[r²SCAN] TiP2 in Pnma, interstitial He: net cell magnetic moment change ΔM for one added He atom = 0.00 μB
[r²SCAN] Nb5ZrC6 in C2/m, helium interstitial defect: net cell magnetic moment change ΔM for one added He atom = 0.00 μB
[r²SCAN] NiRu3As6P2 in P2/m, interstitial He: net cell magnetic moment change ΔM for one added He atom = 0.00 μB